{"formula": "Ag₂Ga₅Al₅", "sg": "C2/m", "xc": "r2SCAN meta-GGA", "density of states at the Fermi level [per eV per atom]": 0.31}
{"formula": "Sc₂Ir₅InB₂", "sg": "P4/mbm", "xc": "r2SCAN meta-GGA", "density of states at the Fermi level [per eV per atom]": 0.14}
{"formula": "TlRhPaS₃", "sg": "Cmcm", "xc": "r2SCAN meta-GGA", "density of states at the Fermi level [per eV per atom]": 0.16}
{"formula": "SrPd₂InSn", "sg": "P2₁/m", "xc": "r2SCAN meta-GGA", "density of states at the Fermi level [per eV per atom]": 0.55}
{"formula": "CaZnGe", "sg": "P6₃/mmc", "xc": "r2SCAN meta-GGA", "density of states at the Fermi level [per eV per atom]": 0.23}
{"formula": "Zr3NbAl2", "sg": "P-3m1", "xc": "r2SCAN meta-GGA", "density of states at the Fermi level [per eV per atom]": 0.71}
{"formula": "La₂Pt₄AuGa₃", "sg": "P4̄m2", "xc": "r2SCAN meta-GGA", "density of states at the Fermi level [per eV per atom]": 0.35}
{"formula": "WNi₃Pt₁₂", "sg": "P4/mmm", "xc": "r2SCAN meta-GGA", "density of states at the Fermi level [per eV per atom]": 1.00}